Simulation summary

Compound & Space group & Case & Method & Result \\
\hline
O3PbTe & P21/m, No. 11 & -2% uniaxial strain along [010] & PBEsol & hole eff. mass (directional harmonic avg.) 1.096 m_0 \\
Ge2Sc2Se5 & P-3m1, No. 164 & - & LDA & hole eff. mass (directional harmonic avg.) 0.773 m_0; Voigt–Reuss–Hill shear modulus 25.61 GPa; Young's modulus (Voigt–Reuss–Hill average) 64.68 GPa; elastic tensor component C11 109.7 GPa; elastic tensor component C12 28.75 GPa \\
GaSb2Sc & P3m1, No. 156 & - & PBE & hole eff. mass (directional harmonic avg.) 0.229 m_0 \\
C7Si6Sn & R3m, No. 160 & - & LDA & hole eff. mass (directional harmonic avg.) 0.597 m_0 \\